Relaxed structures from a DFT study of Si3Ge (P-4m2) with Sb on 0.521% of the Si sites (1.9×10²⁰ cm⁻³); ordered alloy, periodic array of neutral dopants, site beside 2 Si and 2 Ge, at the undoped r2SCAN lattice

They can include metastable forms, forms that only their symmetry keeps from distorting, and reference structures, such as a clean host or a free molecule. Many lattices were held, and may come from another functional.

A doped cell (64 Ge, 1 Sb and 191 Si atoms), relaxed in r2SCAN on the undoped crystal's lattice:
256
Lattice="0 15.5421 10.9852 15.5421 0 -10.9852 0 15.5421 -10.9852" pbc="T T T"
Si 13.583 15.509 -17.846
Ge 11.653 11.656 -16.476
Ge 11.635 15.533 -16.455
Si 11.653 9.713 -15.075
Si 7.772 13.596 -15.072
Si 11.651 13.589 -15.062
Si 7.773 17.485 -15.075
Si 11.653 17.485 -15.063
Si 11.651 21.381 -15.062
Si 9.712 9.715 -13.731
Si 13.597 9.72 -13.735
Si 9.71 13.594 -13.725
Si 13.598 13.599 -13.728
Si 9.709 17.485 -13.725
Si 13.596 17.485 -13.724
Si 13.598 21.371 -13.728
Si 13.595 7.779 -12.393
Si 9.712 11.653 -12.385
Si 13.599 11.657 -12.387
Si 5.836 15.541 -12.394
Si 9.714 15.539 -12.388
Si 13.599 15.541 -12.386
Si 9.714 19.431 -12.388
Si 13.599 19.429 -12.386
Si 13.599 23.312 -12.387
Ge 11.645 3.897 -10.983
Ge 7.772 7.772 -10.984
Ge 11.654 7.777 -10.988
Ge 7.77 11.656 -10.984
Ge 11.656 11.657 -10.985
Ge 3.897 15.53 -10.983
Ge 7.774 15.541 -10.984
Ge 11.656 15.542 -10.984
Ge 7.774 19.428 -10.984
Ge 11.656 19.428 -10.984
Ge 11.656 23.313 -10.985
Si 7.769 5.829 -9.581
Si 11.647 5.839 -9.58
Si 3.886 9.711 -9.58
Si 7.771 9.714 -9.582
Si 11.656 9.716 -9.58
Si 0 13.546 -9.562
Si 3.895 13.589 -9.58
Si 7.774 13.598 -9.581
Si 11.656 13.599 -9.581
Sb 0 17.485 -9.593
Si 3.94 17.485 -9.594
Si 7.788 17.485 -9.583
Si 11.662 17.485 -9.582
Si 3.895 21.381 -9.58
Si 7.774 21.371 -9.581
Si 11.656 21.371 -9.581
Si 7.771 25.256 -9.582
Si 11.656 25.254 -9.58
Si 11.647 29.131 -9.58
Si 5.827 5.829 -8.239
Si 9.708 5.831 -8.236
Si 13.587 5.838 -8.238
Si 5.83 9.715 -8.241
Si 9.712 9.713 -8.241
Si 13.599 9.717 -8.24
Si 1.955 13.59 -8.238
Si 5.835 13.596 -8.236
Si 9.715 13.598 -8.239
Si 13.599 13.599 -8.241
Si 5.86 17.485 -8.23
Si 9.724 17.485 -8.24
Si 13.602 17.485 -8.241
Si 1.955 21.38 -8.238
Si 5.835 21.373 -8.236
Si 9.715 21.371 -8.239
Si 13.599 21.371 -8.241
Si 9.712 25.257 -8.241
Si 13.599 25.253 -8.24
Si 13.587 29.132 -8.238
Si 13.434 1.943 -8.124
Si 2.108 17.485 -8.124
Si 9.705 3.89 -6.894
Si 13.583 3.919 -6.86
Si 5.832 7.774 -6.901
Si 9.712 7.774 -6.896
Si 13.598 7.778 -6.892
Si 1.944 11.649 -6.892
Si 5.83 11.654 -6.896
Si 9.71 11.654 -6.901
Si 13.597 11.658 -6.898
Si 1.959 15.509 -6.86
Si 5.837 15.538 -6.894
Si 9.715 15.542 -6.9
Si 13.598 15.542 -6.901
Si 5.837 19.432 -6.894
Si 9.715 19.428 -6.9
Si 13.598 19.428 -6.901
Si 1.959 19.461 -6.86
Si 5.83 23.316 -6.896
Si 9.71 23.316 -6.901
Si 13.597 23.312 -6.898
Si 9.712 27.196 -6.896
Si 13.598 27.191 -6.892
Ge 3.886 3.888 -5.496
Ge 7.764 3.888 -5.489
Ge 11.635 3.894 -5.47
Ge 3.891 7.777 -5.501
Ge 7.77 7.772 -5.492
Ge 11.653 7.772 -5.491
Ge 0 11.655 -5.491
Ge 3.889 11.656 -5.491
Ge 7.772 11.655 -5.492
Ge 11.651 11.651 -5.501
Ge 0 15.544 -5.477
Ge 3.907 15.533 -5.47
Ge 7.778 15.539 -5.489
Ge 11.656 15.539 -5.496
Ge 0 19.426 -5.477
Ge 3.907 19.436 -5.47
Ge 7.778 19.43 -5.489
Ge 11.656 19.43 -5.496
Ge 3.889 23.314 -5.491
Ge 7.772 23.314 -5.492
Ge 11.651 23.319 -5.501
Ge 7.77 27.197 -5.492
Si 3.893 1.943 -4.096
Si 0 5.831 -4.097
Si 3.896 5.836 -4.101
Si 7.772 5.831 -4.087
Si 0 9.712 -4.088
Si 3.889 9.713 -4.089
Si 7.771 9.714 -4.088
Si 11.653 9.715 -4.089
Si 0 13.593 -4.082
Si 3.892 13.589 -4.076
Si 7.77 13.596 -4.087
Si 11.646 13.591 -4.101
Si 0 17.485 -4.074
Si 3.889 17.485 -4.078
Si 7.769 17.485 -4.09
Si 11.649 17.485 -4.096
Si 0 21.377 -4.082
Si 3.892 21.381 -4.076
Si 7.77 21.373 -4.087
Si 11.646 21.378 -4.101
Si 0 25.258 -4.088
Si 3.889 25.257 -4.089
Si 7.771 25.256 -4.088
Si 3.896 29.133 -4.101
Si 1.953 5.849 -2.768
Si 13.589 13.579 -2.768
Si 13.599 17.485 -2.765
Si 13.589 21.391 -2.768
Si 5.831 1.943 -2.748
Si 5.829 5.831 -2.748
Si 9.71 5.834 -2.739
Si 1.945 9.72 -2.75
Si 5.83 9.715 -2.746
Si 9.712 9.713 -2.746
Si 13.597 9.708 -2.75
Si 1.945 13.599 -2.743
Si 5.832 13.594 -2.739
Si 9.713 13.596 -2.748
Si 1.946 17.485 -2.739
Si 5.833 17.485 -2.74
Si 9.711 17.485 -2.748
Si 1.945 21.371 -2.743
Si 5.832 21.376 -2.739
Si 9.713 21.374 -2.748
Si 1.945 25.25 -2.75
Si 5.83 25.255 -2.746
Si 5.829 29.138 -2.748
Si 1.984 3.9 -1.443
Si 5.836 3.886 -1.409
Si 1.948 7.779 -1.407
Si 5.831 7.772 -1.405
Si 9.712 7.774 -1.4
Si 13.595 11.649 -1.407
Si 1.943 11.657 -1.401
Si 5.83 11.653 -1.4
Si 9.711 11.655 -1.405
Si 1.943 15.541 -1.401
Si 5.828 15.539 -1.403
Si 9.706 15.541 -1.409
Si 13.558 15.528 -1.443
Si 1.943 19.429 -1.401
Si 5.828 19.431 -1.403
Si 9.706 19.429 -1.409
Si 13.558 19.442 -1.443
Si 1.943 23.312 -1.401
Si 5.83 23.317 -1.4
Si 9.711 23.315 -1.405
Si 1.948 27.191 -1.407
Si 5.831 27.197 -1.405
Ge 0 4.065 -0.127
Ge 3.897 3.897 0.002
Ge 0 7.801 -0.009
Ge 3.888 7.777 -0.003
Ge 7.77 7.772 0.002
Ge 0 11.666 0
Ge 3.886 11.657 0
Ge 7.772 11.656 0.002
Ge 11.654 11.65 -0.003
Ge 0 15.544 0.001
Ge 3.886 15.542 0.001
Ge 7.768 15.541 0.002
Ge 11.645 15.53 0.002
Ge 0 19.426 0.001
Ge 3.886 19.428 0.001
Ge 7.768 19.428 0.002
Ge 0 23.304 0
Ge 3.886 23.313 0
Ge 0 27.169 -0.009
Ge 3.888 27.192 -0.003
Si 0 5.881 1.423
Si 0 9.73 1.407
Si 3.886 9.716 1.405
Si 0 13.604 1.405
Si 3.886 13.599 1.404
Si 7.769 13.598 1.404
Si 0 17.485 1.403
Si 3.88 17.485 1.403
Si 7.754 17.485 1.402
Si 11.602 17.485 1.391
Si 0 21.366 1.405
Si 3.886 21.371 1.404
Si 0 25.24 1.407
Si 1.943 9.717 2.745
Si 5.83 9.713 2.744
Si 1.943 13.599 2.744
Si 5.827 13.598 2.746
Si 9.708 13.596 2.749
Si 1.94 17.485 2.745
Si 5.818 17.485 2.745
Si 1.943 21.371 2.744
Si 1.943 25.253 2.745
Si 9.682 17.485 2.755
Si 1.944 7.778 4.093
Si 1.945 11.658 4.088
Si 5.832 11.654 4.084
Si 1.944 15.542 4.085
Si 5.827 15.542 4.085
Si 9.705 15.538 4.091
Si 1.944 19.428 4.085
Si 5.827 19.428 4.085
Si 1.945 23.312 4.088
Ge 0 7.773 5.494
Ge 0 11.653 5.487
Ge 3.891 11.651 5.485
Ge 0 15.538 5.485
Ge 3.886 15.539 5.489
Ge 7.764 15.539 5.496
Ge 0 19.431 5.485
Ge 0 23.316 5.487
Si 0 13.597 6.889
Si 0 17.485 6.882
Si 1.953 13.579 8.217
Si 1.943 17.485 8.221
Si 1.984 15.528 9.542
Ge 0 15.363 10.858

A doped cell (64 Ge, 1 Sb and 191 Si atoms), relaxed in r2SCAN on the undoped crystal's lattice:
256
Lattice="0 15.5421 10.9852 15.5421 0 -10.9852 0 15.5421 -10.9852" pbc="T T T"
Si 15.53 13.588 -20.565
Si 13.588 15.53 -17.883
Ge 15.538 11.649 -16.475
Ge 11.654 11.655 -16.477
Ge 11.648 15.541 -16.473
Ge 15.503 15.527 -16.44
Ge 15.503 19.443 -16.44
Si 15.54 5.828 -15.077
Si 11.655 9.713 -15.073
Si 15.54 9.708 -15.07
Si 7.775 13.593 -15.081
Si 11.656 13.596 -15.072
Si 15.533 13.578 -15.051
Si 7.776 17.485 -15.08
Si 11.654 17.485 -15.072
Si 11.656 21.374 -15.072
Si 15.533 21.392 -15.051
Si 15.54 25.262 -15.07
Si 9.714 9.714 -13.732
Si 13.596 9.715 -13.73
Si 9.713 13.596 -13.733
Si 13.59 13.593 -13.72
Si 9.712 17.485 -13.73
Si 13.592 17.485 -13.724
Si 13.59 21.377 -13.72
Si 13.596 7.772 -12.391
Si 9.715 11.655 -12.39
Si 13.593 11.652 -12.382
Si 5.85 15.533 -12.412
Si 9.72 15.54 -12.393
Si 13.599 15.54 -12.386
Si 9.72 19.43 -12.393
Si 13.599 19.43 -12.386
Si 13.593 23.317 -12.382
Ge 15.527 3.925 -11.023
Ge 7.775 7.773 -10.981
Ge 11.655 7.774 -10.986
Ge 7.773 11.654 -10.986
Ge 11.653 11.654 -10.981
Ge 15.539 11.658 -10.984
Ge 3.901 15.503 -11.023
Ge 7.779 15.538 -10.988
Ge 11.658 15.542 -10.982
Ge 7.779 19.432 -10.988
Ge 11.658 19.427 -10.982
Ge 11.653 23.315 -10.981
Ge 15.539 23.312 -10.984
Si 15.372 1.943 -9.702
Si 4.055 17.485 -9.702
Si 11.625 1.943 -9.589
Si 7.77 5.829 -9.581
Si 11.65 5.831 -9.584
Si 15.53 5.84 -9.58
Si 3.886 9.71 -9.579
Si 7.773 9.715 -9.579
Si 11.655 9.713 -9.579
Si 3.898 13.588 -9.58
Si 7.778 13.596 -9.584
Si 11.658 13.599 -9.581
Si 7.802 17.485 -9.589
Si 11.667 17.485 -9.58
Si 3.898 21.382 -9.58
Si 7.778 21.373 -9.584
Si 11.658 21.371 -9.581
Si 7.773 25.255 -9.579
Si 11.655 25.257 -9.579
Si 11.65 29.139 -9.584
Si 1.943 13.546 -8.254
Si 13.546 1.943 -8.224
Si 5.828 5.828 -8.239
Si 9.711 5.83 -8.238
Si 13.589 5.838 -8.239
Si 5.83 9.711 -8.239
Si 9.714 9.714 -8.239
Si 13.598 9.717 -8.239
Si 5.838 13.589 -8.239
Si 9.717 13.598 -8.238
Si 13.599 13.599 -8.239
Sb 1.943 17.485 -8.239
Si 5.881 17.485 -8.224
Si 9.731 17.485 -8.237
Si 13.605 17.485 -8.238
Si 5.838 21.38 -8.239
Si 9.717 21.372 -8.238
Si 13.599 21.37 -8.239
Si 9.714 25.256 -8.239
Si 13.598 25.253 -8.239
Si 13.589 29.131 -8.239
Si 9.71 3.886 -6.899
Si 13.588 3.898 -6.898
Si 5.829 7.77 -6.897
Si 9.715 7.773 -6.899
Si 13.596 7.778 -6.894
Si 1.943 11.625 -6.889
Si 5.831 11.65 -6.894
Si 9.713 11.655 -6.899
Si 13.599 11.658 -6.897
Si 5.84 15.53 -6.898
Si 9.717 15.541 -6.899
Si 13.599 15.542 -6.898
Si 5.84 19.44 -6.898
Si 9.717 19.429 -6.899
Si 13.599 19.428 -6.898
Si 5.831 23.32 -6.894
Si 9.713 23.315 -6.899
Si 13.599 23.312 -6.897
Si 9.715 27.197 -6.899
Si 13.596 27.192 -6.894
Si 1.943 15.372 -6.776
Si 1.943 19.598 -6.776
Ge 3.886 3.887 -5.496
Ge 7.77 3.889 -5.494
Ge 11.648 3.887 -5.488
Ge 3.885 7.77 -5.495
Ge 7.773 7.775 -5.497
Ge 11.654 7.773 -5.492
Ge 15.538 7.779 -5.49
Ge 3.89 11.649 -5.49
Ge 7.774 11.655 -5.492
Ge 11.654 11.653 -5.497
Ge 3.925 15.527 -5.455
Ge 7.779 15.541 -5.488
Ge 11.658 15.539 -5.494
Ge 3.925 19.443 -5.455
Ge 7.779 19.429 -5.488
Ge 11.658 19.431 -5.494
Ge 3.89 23.321 -5.49
Ge 7.774 23.315 -5.492
Ge 11.654 23.317 -5.497
Ge 7.773 27.195 -5.497
Si 3.889 1.943 -4.095
Si 3.888 5.828 -4.092
Si 7.775 5.834 -4.095
Si 3.888 9.708 -4.085
Si 7.772 9.713 -4.088
Si 11.655 9.715 -4.088
Si 3.895 13.578 -4.066
Si 7.772 13.596 -4.087
Si 11.652 13.593 -4.095
Si 15.54 13.599 -4.092
Si 0 17.485 -4.071
Si 3.885 17.485 -4.071
Si 7.773 17.485 -4.087
Si 11.652 17.485 -4.095
Si 15.539 17.485 -4.096
Si 3.895 21.392 -4.066
Si 7.772 21.374 -4.087
Si 11.652 21.376 -4.095
Si 3.888 25.262 -4.085
Si 7.772 25.257 -4.088
Si 3.888 29.141 -4.092
Si 5.832 1.943 -2.756
Si 1.943 5.836 -2.753
Si 5.835 5.838 -2.758
Si 13.593 13.59 -2.758
Si 13.595 17.485 -2.756
Si 13.593 21.38 -2.758
Si 5.835 29.132 -2.758
Si 9.713 5.831 -2.748
Si 1.943 9.715 -2.748
Si 5.831 9.715 -2.745
Si 9.714 9.714 -2.746
Si 13.596 9.713 -2.745
Si 1.943 13.595 -2.736
Si 5.838 13.593 -2.734
Si 9.715 13.596 -2.748
Si 1.943 17.485 -2.732
Si 5.836 17.485 -2.739
Si 9.715 17.485 -2.745
Si 1.943 21.374 -2.736
Si 5.838 21.377 -2.734
Si 9.715 21.373 -2.748
Si 1.943 25.255 -2.748
Si 5.831 25.255 -2.745
Si 1.943 3.885 -1.422
Si 5.85 3.895 -1.427
Si 1.943 7.773 -1.406
Si 5.832 7.772 -1.406
Si 9.715 7.772 -1.405
Si 1.943 11.652 -1.398
Si 5.834 11.652 -1.397
Si 9.713 11.655 -1.405
Si 13.596 11.656 -1.406
Si 1.943 15.539 -1.397
Si 5.828 15.54 -1.401
Si 9.708 15.54 -1.407
Si 13.578 15.533 -1.427
Si 1.943 19.431 -1.397
Si 5.828 19.43 -1.401
Si 9.708 19.43 -1.407
Si 13.578 19.437 -1.427
Si 1.943 23.318 -1.398
Si 5.834 23.317 -1.397
Si 9.713 23.314 -1.405
Si 1.943 27.197 -1.406
Si 5.832 27.198 -1.406
Ge 3.901 3.925 -0.038
Ge -0.001 7.779 -0.005
Ge 3.887 7.779 -0.005
Ge 7.773 7.774 -0.001
Ge 3.889 11.658 0.001
Ge 7.775 11.654 0.004
Ge 11.655 11.654 -0.001
Ge -0.001 15.542 0.003
Ge 3.887 15.542 0.003
Ge 7.77 15.542 0.003
Ge 11.649 15.538 -0.003
Ge 15.527 15.503 -0.038
Ge -0.001 19.428 0.003
Ge 3.887 19.428 0.003
Ge 7.77 19.427 0.003
Ge 11.649 19.432 -0.003
Ge 3.889 23.312 0.001
Ge -0.001 27.191 -0.005
Ge 3.887 27.191 -0.005
Si -0.001 9.717 1.406
Si 3.886 9.717 1.406
Si 0 13.599 1.406
Si 3.886 13.599 1.406
Si 7.77 13.599 1.404
Si 0.003 17.485 1.405
Si 3.883 17.485 1.405
Si 7.761 17.485 1.405
Si 0 21.371 1.406
Si 3.886 21.371 1.406
Si -0.001 25.253 1.406
Si 1.943 5.881 2.731
Si 1.943 9.731 2.744
Si 5.83 9.717 2.746
Si 1.943 13.605 2.746
Si 5.828 13.599 2.746
Si 9.711 13.598 2.747
Si 1.943 17.485 2.746
Si 5.822 17.485 2.747
Si 9.697 17.485 2.748
Si 1.943 21.364 2.746
Si 1.943 25.239 2.744
Si 1.943 7.802 4.097
Si 1.943 11.667 4.088
Si 5.829 11.658 4.088
Si 1.943 15.545 4.088
Si 5.829 15.542 4.087
Si 9.71 15.541 4.087
Si 1.943 19.425 4.088
Si 5.829 19.428 4.087
Si 1.943 23.303 4.088
Ge 0 11.658 5.49
Ge 3.885 11.658 5.49
Ge -0.001 15.541 5.489
Ge 3.886 15.541 5.489
Ge 7.77 15.539 5.492
Ge -0.001 19.429 5.489
Ge 0 23.312 5.49
Si 1.943 13.592 8.232
Si 1.943 17.485 8.225
Si 1.943 15.543 9.564
